Simulation summary

crystal	space group	functional	result
CsMnScCl6	P312, trigonal	r2SCAN+U+rVV10	net magnetic moment μ 0.56 Bohr magnetons per atom
Sr2LaGa11O20	Cm, monoclinic	DFT-r2SCAN	elastic tensor component C11 149 GPa; elastic tensor component C12 70.5 GPa; elastic tensor component C13 78.8 GPa; elastic tensor component C22 211 GPa; elastic tensor component C23 98.2 GPa; elastic tensor component C33 226 GPa
ordered Hf1.5Zr0.5Au	P4mm, tetragonal	DFT-r2SCAN	interband ε2 at 0.5 eV 38; interband ε2 at 0.75 eV 45; interband ε2 at 1 eV 35; interband ε2 at 1.25 eV 25; interband ε2 at 1.5 eV 27; interband ε2 at 2 eV 20
LaMn4As12	Im-3	DFT-r2SCAN	principal component of the electric field gradient at the lanthanum site -2.04 ×10²¹ V/m²; ηQ(La) 0.15; magnitude of the La quadrupole coupling constant 10.2 MHz; maximum lanthanum nuclear quadrupole resonance (NQR) frequency 2.17 MHz; principal component of the electric field gradient at the manganese site -1.11 ×10²¹ V/m²; ηQ(Mn) 0.66